{"compound": "triclinic HgSc2SeTe3", "space_group": "P1, #1", "method": "optPBE-vdW", "electron effective mass m* [mₑ]": 0.41}